Simulation summary

1. copper iridium oxide (CuIrO3) (space group R-3c, #167): DFT-PBE E_f -0.6 eV per atom
2. (111) AuCu3-type Bi3La surface, 5.8 Å thick: LDA (VWN) DOS near E_F (about ±0.2 eV) 0.908 states/eV per atom
3. BNaS2 (space group P21/c, #14), neutral missing Na atom (VNa), simulation box of 32 atoms: DFT-PBEsol (remark: doubtful: the moment doesn't fit the electron count, so bands are partly filled on this k-mesh) computed widest gap in the density of states around E_F 2.062 eV, computed HOMO-LUMO energy gap ΔE_HL 0.000 eV
4. ordered CaBe2As1.5P0.5 (space group P1, #1), Se on the As site (SeAs) (site 2 of 3), site fraction 1/15: DFT-r2SCAN (remark: doubtful) substitution energy 0.1 eV
5. Ag-Cu-Sn compound AgCu2Sn (space group P21/m, #11), (010) face, 4.3 Å thick: PET-OMAD-S (machine-learned potential) E_surf 0.9 J m-2
6. Si, Ga at a substitutional site (GaSi), site fraction 1/54: DFT-PBEsol cell length a 5.438 Å, doped-site bond distance d_avg, averaged over the 4 nearest neighbours 2.374 Å, volumetric strain based on volume per atom 0.253 %
7. (010) CGeSi4 surface (space group Cm, #8), 5.4 Å thick: DFT-PBE IP 5.0 eV
8. manganese iron germanide (Mn3Fe3Ge2) (space group Amm2, #38): MACE-MPA-0 (machine-learned potential) E_f -0.1 eV per atom